DFT results

Compound	Case	Theory	Remark	Result
Si0.5Ge0.5(100), with OH on each dimer's Si and H on its Ge, on alternate sides of the row	etch step (*Ge)2(*GeH)Si(OH) + H2O(g) + H2O(g) → (*Ge)2Si(OH)2 + *GeH2 + H2O(g) (H2O breaking the Si-Ge dimer bond, with a second H2O as the proton's relay), at the Si that starts bonded to O at 1.66, Ge at 2.39, Ge at 2.39 and Ge at 2.46 Å, whose 2.46 Å bond breaks, 1.22 nm² cell	r2SCAN+rVV10	its k-points omit Γ, so the gap may be too wide; one random arrangement of the alloy	slab LUMO energy vs. vacuum after reaction, with any gas-phase product removed -3.42 eV
H-covered AlN(000-1)	reaction NH2(g) + H* → NH3(g) (abstraction by a radical) at a surface N atom, H on three top atoms in four, 1.00 nm² cell	HSE06-D3(BJ)//r2SCAN+rVV10	its k-points omit Γ, so the gap may be too wide	energy of the slab's lowest unoccupied state relative to the vacuum level after reaction and removal of any gas-phase product -3.44 eV
H-saturated Si(100)-2×1 (two H per dimer, one on each Si)	reaction Si-H* + Al2Me6 → Si-Al2Me5* + CH4 (ligand exchange on a hydrogen-ended surface), 1.18 nm² cell	HSE06-D3(BJ)//r2SCAN+rVV10	its k-points omit Γ, so the gap may be too wide	energy of the slab's lowest unoccupied state relative to the vacuum level after reaction and removal of any gas-phase product -3.06 eV
β-phase Si3N4(0001) at coverages of 6.0 NH2 nm⁻² and 6.0 NH nm⁻²	reaction N-H* + SiMe4 → N-SiMe3* + CH4 (first ligand exchange), 1.50 nm² cell	HSE06-D3(BJ)//r2SCAN+rVV10	-	energy of the slab's lowest unoccupied state relative to the vacuum level after reaction and removal of any gas-phase product -0.81 eV
(111) surface of germanium with every outermost atom terminated by a single hydrogen atom	etch step (*Ge)GeH3 + HF(g) → *GeH + GeH3F(g) (HF breaking the last Ge-Ge back bond), 1.25 nm² cell	HSE06-D3(BJ)//r2SCAN+rVV10	its k-points omit Γ, so the gap may be too wide	slab LUMO energy vs. vacuum after reaction, with any gas-phase product removed -3.06 eV
α-cristobalite SiO2(101) surface with 4.9 single silanol groups/nm²	reaction O-SiH2Me* + H2O → O-SiHMe(OH)* + H2 (co-reactant's ligand exchange; following O-H* + SiH3Me → O-SiH2Me* + H2; the grafted Si is bonded to one O of the surface), 1.63 nm² cell	HSE06-D3(BJ)//r2SCAN+rVV10	-	energy of the slab's lowest unoccupied state relative to the vacuum level after reaction and removal of any gas-phase product -1.24 eV